First-principles data

At the r2SCAN meta-GGA level, Sc4GaS3 (I4/mmm) shows a phonon-limited resistivity at 300 K along the best direction in r2SCAN of 23.12 μΩ cm.
At the r2SCAN meta-GGA level, Cu4Se5S (Pmmn) shows a formation energy of -0.11 eV per atom.